{"compound": "SiC", "space_group": "F-43m", "system": "Si-site Ge at the Si core of the 90° Lomer dislocation, Burgers vector 1/2⟨110⟩, line along ⟨110⟩, glide plane (001), core structure: 5/7 ring, one defect per 12.3 Å of line", "method": "HSE06 on r2SCAN geometries", "remark": "the same calculation in r2SCAN missed its lab check in Si; the crystal between the cell's cores is strongly sheared", "binding energy to the dislocation (positive if they attract, Fermi level 0.34 eV above the valence band) [eV]": 0.44, "binding energy to the dislocation (positive if they attract, Fermi level 2.18 eV above the valence band) [eV]": 0.44}
{"compound": "Si", "space_group": "Fd-3m", "system": "Cd_Si at the 30° Shockley partial, Burgers vector 1/6⟨112⟩, line along ⟨110⟩, glide plane (111), core structure: glide set, with its core atoms paired along the line, one defect per 15.4 Å of line", "method": "dielectric-dependent r2SCAN hybrid on r2SCAN geometries", "remark": "the same calculation in r2SCAN missed its lab check", "binding energy to the dislocation (positive if they attract, Fermi level at mid-gap, charge 0 at the core and -1 in the bulk) [eV]": 1.16}
{"compound": "InP", "space_group": "F-43m", "system": "Si_In at the In core of the perfect 60° dislocation, Burgers vector 1/2⟨110⟩, line along ⟨110⟩, glide plane (111), core structure: glide set, with a 5/7 ring and a single period, one defect per 16.7 Å of line", "method": "HSE06 on r2SCAN geometries", "remark": "the same calculation in r2SCAN missed its lab check in Si; includes the potential of a charged line, which depends on the cell", "binding energy to the dislocation (positive if they attract, Fermi level 0.24 eV above the valence band) [eV]": 0.65, "binding energy to the dislocation (positive if they attract, Fermi level 1.2 eV above the valence band) [eV]": 0.81}
{"compound": "GaAs", "space_group": "F-43m", "system": "interstitial Ni at the Ga core of the vacancy-type Frank partial dislocation, Burgers vector 1/3⟨111⟩, line along ⟨110⟩, fault plane (111), lowest core structure found, one defect per 16.0 Å of line", "method": "HSE06 on r2SCAN geometries", "remark": "the same calculation in r2SCAN missed its lab check in Si; includes the potential of a charged line, which depends on the cell", "binding energy to the dislocation (positive if they attract, Fermi level at mid-gap, charge +1 at the core and 0 in the bulk) [eV]": 0.90, "binding energy to the dislocation (positive if they attract, charge +1) [eV]": 0.98}
{"compound": "Ge", "space_group": "Fd-3m", "system": "Fe_Ge at the perfect screw dislocation, Burgers vector 1/2⟨110⟩, line along ⟨110⟩, core structure: glide set, reconstructed with a double period, one defect per 16.1 Å of line", "method": "r2SCAN meta-GGA", "remark": "this method missed its lab check in Si", "binding energy to the dislocation (positive if they attract, Fermi level 0.05 eV above the valence band) [eV]": 0.86, "binding energy to the dislocation (positive if they attract, Fermi level 0.15 eV above the valence band) [eV]": 0.77}
{"compound": "GaN", "space_group": "P63mc", "system": "Ga-site Li at an a+c mixed threading dislocation (TMD), Burgers vector 1/3⟨11-23⟩, line along [0001], glide plane (1-100), lowest core structure found, one defect per 10.4 Å of line", "method": "HSE06 on r2SCAN geometries", "remark": "the same calculation in r2SCAN missed its lab check in Si; may not be converged with the cell's size; the clean core glided as it trapped holes", "binding energy to the dislocation (positive if they attract, Fermi level 1 eV above the valence band) [eV]": 3.96, "binding energy to the dislocation (positive if they attract, Fermi level 2.79 eV above the valence band) [eV]": 1.90}
{"compound": "AlAs", "space_group": "F-43m", "system": "B on Al's site at the As core of the perfect 60° dislocation, Burgers vector 1/2⟨110⟩, line along ⟨110⟩, glide plane (111), core structure: glide set, with a 5/7 ring and a single period, one defect per 16.1 Å of line", "method": "HSE06 on r2SCAN geometries", "remark": "the same calculation in r2SCAN missed its lab check in Si", "binding energy to the dislocation (positive if they attract, Fermi level 0.65 eV above the valence band) [eV]": 1.32, "binding energy to the dislocation (positive if they attract, Fermi level 1.65 eV above the valence band) [eV]": 0.61}
{"compound": "GaP", "space_group": "F-43m", "system": "Ga-site In at the Ga core of the 90° Lomer dislocation, Burgers vector 1/2⟨110⟩, line along ⟨110⟩, glide plane (001), core structure: 5/7 ring, one defect per 15.4 Å of line", "method": "HSE06 on r2SCAN geometries", "remark": "the same calculation in r2SCAN missed its lab check in Si; the crystal between the cell's cores is strongly sheared", "binding energy to the dislocation (positive if they attract, charge 0) [eV]": 0.51}